titanium solute at the Σ11[11̄0](332) symmetrical tilt grain boundary in face-centered cubic aluminum (one segregated atom for every 1.12 nm² of boundary) was studied in PBEsol (remark: the same calculation in r2SCAN missed its lab check; may depend on the cell's size), where its ΔE_seg for the most stable segregation site, bulk Al substitutional reference (negative = attractive) equals -0.05 eV.